{"compound": "a free-standing (110) film of 8 cation layers cut from tetragonal (P42/nmc) HfO2", "system": "indexed on a 3.6 × 3.6 × 5.2 Å cell, with 2 H2O taken up on each face per 26 Å² cell", "method": "r2SCAN on r2SCAN+rVV10 geometries", "remark": "not checked against measurements; it may have no barrier to the lower form; sensitive to the arrangement of H; only metastable", "absolute electrostatic potential energy difference between the vacuum regions on either side of the slab [eV]": 0.01}
{"compound": "c-ZrO2 (110) slab in vacuum (Fm-3m, 8 cation layers)", "system": "H2O adsorbed on both faces, 2 per 36 Å² on each", "method": "PBEsol on r2SCAN+rVV10 geometries", "remark": "not checked against measurements; the film left that phase as it relaxed, and what it became depends on the search; sensitive to the arrangement of H", "absolute electrostatic potential energy difference between the vacuum regions on either side of the slab [eV]": 0.02}
{"compound": "a free-standing (001) film of 6 cation layers cut from tetragonal (P42/nmc) Hf0.5Zr0.5O2", "system": "indexed on a 3.6 × 3.6 × 5.2 Å cell, Hf and Zr in alternate planes, with 1 HCl taken up on each face per 26 Å² cell", "method": "PBEsol on r2SCAN+rVV10 geometries", "remark": "not checked against measurements; the film left that phase as it relaxed, and what it became depends on the search; sensitive to the arrangement of H", "absolute electrostatic potential energy difference between the vacuum regions on either side of the slab [eV]": 0.00}